DFT results

formula; space group; case; theory; remark; result; experiment
polar orthorhombic ZrO2; -; -; DFT (PBEsol); -; "calculated largest Eg near the Fermi energy 3.844 eV; calculated energy gap between occupied and unoccupied states 3.844 eV"; ZrO2 (phase not stated): band gap 5.8 eV (indirect)
3R-MoSe2; -; two-dimensional (2D) nanosheet, 2-layer; PBE+D3(BJ); doubtful; ionization potential (IP) 5.0 eV; -
NaInRe2O8; I-4; -; DFT (PBE); -; "calculated largest Eg near the Fermi energy 1.912 eV; calculated energy gap between occupied and unoccupied states 1.912 eV"; -
pyrite-type RhTe2; -; -; DFT (LDA); -; near-Fermi-level density of states (DOS, window half-width ≈ 0.4 eV) 0.638 states/eV per atom; -
ZrTiP2Cl2; -; sheet; HSEsol; -; "calculated largest Eg near the Fermi energy 2.459 eV; calculated energy gap between occupied and unoccupied states 2.459 eV"; -
InAlN2; P3m1, trigonal; (11-20) facet, 9.9 Å thick; DFT (PBEsol); -; ionization potential (IP) 5.4 eV; -
InGa7Se8; P3m1, trigonal; neutral In antisite on the Ga site (site 7 of 7), 48-site supercell, all Δμ = 0 relative to the elemental phases; PET-OMat-S+D3(BJ) (machine-learned potential); -; E_f 0.2 eV; -
WSSe; -; neutral W vacancy in a sheet, simulation box of 36 atoms; hybrid DFT (HSE06); doubtful; ionization potential (IP) 5.3 eV; -